Calculations on the Cr_{C} defect in cubic diamond (C) (defect charge +1, spin magnetic moment 1 μ_B) with r2SCAN (remark: rough, as its electronic state depends on the k-points; sensitive to a small gap between the defect's levels) yield a Cr self-force constant along the softest principal axis of 31.7 eV/Å², a Cr self-force constant in the principal direction of intermediate stiffness of 36.5 eV/Å² and a Cr self-force constant along the stiffest principal axis of 38.6 eV/Å².

Calculations on Cr on Sn's site in rutile SnO2 (P42/mnm) (neutral, 2 unpaired electrons) with PBEsol (remark: sensitive to a small gap between the defect's levels) yield a Cr self-force constant along the softest principal axis of 16.2 eV/Å², a Cr self-force constant in the principal direction of intermediate stiffness of 18.9 eV/Å² and a Cr self-force constant along the stiffest principal axis of 25.9 eV/Å².